Simulation summary

According to DFT-r2SCAN, RbInClBr (space group P4mm) has a m_e* of 0.35 m_e.

According to PBE0, ordered LaCl₁.₅Br₁.₅ (space group Pm, #6) (+3.6% shear strain between [010] and [001]) has a theoretical minimum direct energy gap of 5.677 eV.

According to DFT-PBEsol, HfZrTi₂O₈ (space group Pm, #6) (+1.5% uniaxial strain along [010], other dimensions held) has a theoretical minimum direct energy gap of 2.941 eV.

According to DFT-r2SCAN, HfMoSi (space group Pnma) has an average DOS within approximately ±0.4 eV of the Fermi level of 0.395 states/eV per atom.

According to PET-OMat-S+D3(BJ) (machine-learned potential), WSeTe (space group P6̄m2, #187) (+1% biaxial strain in the (0001) plane) has an atomic volume of 22.4 Å3/atom.

According to GW (G0W0 from PBE), villiaumite (NaF) (+2% uniaxial strain along [110]) has a theoretical minimum direct energy gap of 10.26 eV. As measured, unstrained NaF (rock-salt, Fm-3m) has a band gap of 12.0 eV (approximate).

At the DFT-r2SCAN level, YIn₃Ga₂N₆ (space group P3m1, #156) shows a theoretical band gap of 1.08 eV.

According to PBE+D3(BJ), ordered MoS₀.₇₅Se₁.₂₅ (space group Cm, #8) has an enthalpy of formation of -0.80 eV atom⁻¹.

At the MACE-MPA-0 (machine-learned potential) level, IrCoNiSi₆ (space group P3m1, #156) shows a B_0 of 175 GPa.

At the DFT-PBE level, MnPd (space group P6₃/mmc, #194) (remark: not the ground state) shows a volumetric mass density of 8.750 g/cm³, a mean NN distance of 2.706 Å, a length of lattice vector a of 2.876 Å, a lattice parameter c of 8.548 Å and an average of the 12 shortest interatomic distances from the Mn site of 2.791 Å.

At the r²SCAN+D3(BJ) level, AlB₃N₃Sb (space group Pmm2, #25) shows an atomic volume of 12.8 Å3/atom.

According to DFT-PBEsol, WVO₄ (space group Pnc2, #30) has an atomic volume of 10.4 Å3/atom.

At the DFT (LDA) level, ScBN₂ (space group P4/mmm, #123) (at 6 GPa) shows an average DOS within approximately ±0.2 eV of the Fermi level of 0.142 states/eV per atom.

At the DFT-HSE06 level, Ti₃Si₃N₈ (space group Pm, #6) shows a theoretical band gap of 2.78 eV.

At the DFT-PBEsol level, CrN (space group I4/mmm, #139) (+1% uniaxial strain along [001]) shows a largest atomic spin magnetic moment of 2.157 μB, an E_strained − E_unstrained of 1.462 meV per atom and a longitudinal stress in uniaxial tension (+) or compression (−) of 5.791 GPa. In the lab, unstrained CrN (NaCl type) shows an ordered moment of 2.4 μB (for Cr, low temperature, neutron diffraction).

At the DFT-PBE level, Fe₄CoPt₃ (space group I4/mmm, #139) (+1.2% biaxial strain in the (001) plane) shows a magnetic moment per atom of 1.76 μB per atom.

At the DFT-PBE level, ordered Mo₅Ge₁.₅Si₁.₅ (space group Fmm2, #42) shows an enthalpy of formation of -0.25 eV atom⁻¹.

At the DFT-PBEsol level, ordered Ge₀.₇₅Si₀.₂₅ (space group P6̄m2, #187) (remark: without LO-TO splitting) shows a highest-frequency Γ mode without LO–TO splitting of 400 1/cm.

According to DFT-PBEsol, BaFCl (space group P4/nmm, #129) (-1.5% biaxial strain in the (100) plane, other dimensions held) has a mean NN distance of 2.765 Å, a shortest bond length from F to its first coordination sphere of 2.592 Å and a maximum distance from F to its first-shell neighbors of 2.613 Å.

At the DFT-PBE level, FePt₂Ni (space group P4/mmm, #123) (+2.4% uniaxial strain along [001], other dimensions held) shows an average DOS within approximately ±0.2 eV of the Fermi level of 1.103 states/eV per atom, a mean carrier speed at the Fermi energy of 3.499 10⁵ m/s, a DOS spin polarization near E_F of -50.55 %, a largest atomic spin magnetic moment of 2.993 μB, an E_strained − E_unstrained of 6.701 meV per atom and a longitudinal stress in uniaxial tension (+) or compression (−) of 6.517 GPa.

According to vdW-DF-C09, ordered Sn₀.₃Ge₀.₄Si₀.₃ (space group Cm, #8) (+2% biaxial strain in the (11-20) plane) has an E_strained − E_unstrained of 8.040 meV per atom and an average in-plane stress (σ_xx + σ_yy)/2 (tensile > 0) of 2.224 GPa.

At the DFT-PBE level, W₂VSi₆ (space group C2/m, #12) shows a volumetric mass density of 8.092 g/cm³, a mean NN distance of 2.582 Å, a length of lattice vector a of 8.473 Å, a lattice parameter b of 3.204 Å, a lattice parameter c of 9.586 Å and a ∠(a, c) of the conventional cell of 112.2 deg.

At the DFT-PBE level, Si₂CO₆ (space group C222, #21) shows a theoretical minimum direct energy gap of 6.038 eV.

At the PBE+D3(BJ) level, In₂Ga₂S₃Se (space group P3m1, #156) (remark: without LO-TO splitting) shows a highest-frequency Γ mode without LO–TO splitting of 326 1/cm.

According to DFT-PBE, TiSi4C5 (space group R3m) (-2.4% biaxial strain in the (11-20) plane) has a lattice parameter c of 38.01 Å, a volumetric mass density of 3.444 g/cm³, a mean NN distance of 1.878 Å, a shortest bond length from Ti to its first coordination sphere of 1.958 Å, a maximum distance from Ti to its first-shell neighbors of 2.032 Å and an ε_⊥ (normal to the (112̄0) plane) of 1.200 %.

According to RPBE, perovskite KNiF₃ (space group Pm3̄m, #221) (+0.8% biaxial strain in the (001) plane) (remark: doubtful) has an E_strained − E_unstrained of 0.760 meV per atom and an average in-plane stress (σ_xx + σ_yy)/2 (tensile > 0) of 1.070 GPa.

According to DFT-r2SCAN, CrMoO6 (space group P4/mbm) has a volumetric mass density of 4.163 g/cm³, a mean NN distance of 1.839 Å, a length of lattice vector a of 5.133 Å, a lattice parameter c of 7.387 Å and an average of the 6 shortest interatomic distances from the Cr site of 1.813 Å.

According to mBJ, CdMnS₂ (space group Cm, #8) has a largest atomic spin magnetic moment of 4.320 μB.

According to rev-vdW-DF2, MgSn₂ZnO₄ (space group Imm2, #44) (at 3 GPa) (remark: doubtful) has a hole effective mass m_h* harmonically averaged over directions of 0.391 m_e.

According to PET-OMat-S (machine-learned potential), Ru₄PdNi₃Si₄ (space group Pm, #6) (+1% uniaxial strain along [010]) has an E_strained − E_unstrained of 0.833 meV per atom and a longitudinal stress in uniaxial tension (+) or compression (−) of 2.139 GPa.

At the DFT-r2SCAN level, Cs₂NaBiI₆ (space group Fm3̄m, #225) (-0.75% biaxial strain in the (111) plane) (remark: doubtful) shows a m_e* of 0.34 m_e.

At the PBE+D3(BJ) level, CuGaBr₄ (space group C2/m, #12) shows an atomic volume of 24.8 Å3/atom.